First-principles data

transition state of the gas-phase abstraction Ti(N(CH3)2)2Cl2 + CH3 → Ti(N(CH3)2)2Cl + CH3Cl, doublet path
functional: ωB97X-D3(BJ)
distance between the Ti and Cl atoms of the bond being broken: 2.25 Å
Mayer bond order for the Ti-Cl bond being cleaved: 0.87
C-Cl distance (forming bond): 2.18 Å
Mayer bond order (MBO) of the C–Cl bond being formed: 0.43